Simulation summary

Within PET-OMat-S (machine-learned potential), PbCdSn2Te4 in C2/m is found to have a formation enthalpy of -0.3 eV per atom.

antiperovskite Mg3NAs in Pm-3m, No. 221 was studied in r²SCAN, where its formation enthalpy equals -0.9 eV per atom.

MgAg2HfTe4 in I-42m was studied in PET-MAD-S 1.6 (machine-learned potential), where its formation enthalpy equals -0.6 eV per atom.

monoclinic Al4Se3STe2 in C2, No. 5 was studied in r2SCAN+SOC, where its formation enthalpy equals -0.7 eV per atom.

tetragonal MgTaPd6 in P4/mmm, No. 123 was studied in SG4, where its formation enthalpy equals -0.6 eV per atom.

Within HSE, HfTiTa6Si4 in Amm2 is found to have a formation enthalpy of -0.7 eV per atom.

monoclinic HfZr2Se3Te3 in Cm, No. 8 was studied in PET-OMat-S (machine-learned potential) (remark: doubtful: it includes the strain energy of another functional's geometry), where its formation enthalpy equals -1.1 eV per atom.

Within r2SCAN+rVV10, tetragonal ScTiCo4Al2 in P4/mmm, No. 123 is found to have a formation enthalpy of -0.5 eV per atom.

Na2LiTaSSe3 in Cm was studied in SCAN (remark: doubtful: it includes the strain energy of another functional's geometry), where its formation enthalpy equals -1.2 eV per atom.

SrAg2GaGe in I4mm was studied in AM05, where its formation enthalpy equals -0.3 eV per atom.

Within GGA-PBEsol, Ta2ZnAl in I4/mmm is found to have a formation enthalpy of -0.1 eV per atom.

Within r²SCAN, cubic NbPtNi4 in F-43m, No. 216 is found to have a formation enthalpy of -0.4 eV per atom.

Within WC, CsRbZnSe in F-43m is found to have a formation enthalpy of -0.6 eV per atom.

rhombohedral PbCd5Te6 in R3, No. 146 was studied in PBEsol+D3(BJ), where its formation enthalpy equals -0.2 eV per atom.

rhombohedral LaBiSc2O6 in R3, No. 146 was studied in GGA-PBEsol, where its formation enthalpy equals -3.0 eV per atom.

trigonal Zn4STe3 in P3m1, No. 156 was studied in r²SCAN, where its formation enthalpy equals -0.6 eV per atom.